- aqueous [Ru(C2H3N3)(H2O)5]³⁺ ion, octahedral, doublet, ligand bound by 1 ring N, protonated at ring N; ligand, in any protonation state: 1,2,4-triazole: B3LYP-D4/C-PCM with no outer waters bond distance between the ruthenium centre and the N donor in the ligand ring 2.029 Å, shortest Ru–O(aqua) bond length 2.033 Å, longest Ru–OH2 bond length 2.119 Å